First-principles data

Y3ZnN in Pm-3m
functional: r2SCAN
computed band gap: 0.00 eV

HgInGaS4 in I-4, superlattice with a 1 + 1 repeat
functional: HSE06@PBE
computed band gap: 2.32 eV
experimental value: HgInGaS4 (hexagonal): band gap 2.3 eV

W4B3C3 in Amm2, 1 + 1 superlattice
functional: HSE06
computed band gap: 0.00 eV

Zr2PdAuGa2 in P-6m2, 1 + 1 superlattice
functional: PBEsol+DMFT
computed band gap: 0.00 eV

MgSnO3 in Cmcm
functional: evGW0@r²SCAN
computed band gap: 4.26 eV
experimental value: MgSnO3 (phase not stated): optical gap 3.38 eV (film, direct allowed, spray-deposited from 1:1 Mg:Sn solution, annealed at 500 C, Tauc plot)

YPt2Pb in P6_3/mmc
functional: SCAN
computed band gap: 0.00 eV

ordered Ba0.5Sr0.5FeCoP2 in C222, superlattice with a 1 + 1 repeat
functional: PBEsol
computed band gap: 0.00 eV

Ba4Pt2CuAu in R3m, 1 + 1 superlattice
functional: PBEsol
computed band gap: 0.00 eV

MgZnC in F-43m, superlattice with a 1 + 1 repeat
functional: evGW0@PBEsol
computed band gap: 1.13 eV

LiBa2CuO4 in P4/mmm
functional: HSE06
remark: doubtful: two programs disagree under PBEsol
computed band gap: 1.89 eV

LuOBr, sheet, two layers, turned 180°, Br over O
functional: HISS+SOC
computed band gap: 5.43 eV

RbGaAsH in P63mc
functional: HSE06
computed band gap: 1.76 eV

YCu3AsP in P3m1, superlattice with a 1 + 1 repeat
functional: LDA
computed band gap: 0.00 eV

ZnCdTaN3 in Cm, superlattice with a 1 + 1 repeat
functional: SCAN
computed band gap: 1.90 eV

FrKAg2Te2 in P-3m1
functional: HSEsol
computed band gap: 1.23 eV

SrMgBi in I4/mmm
functional: r2SCAN
computed band gap: 0.00 eV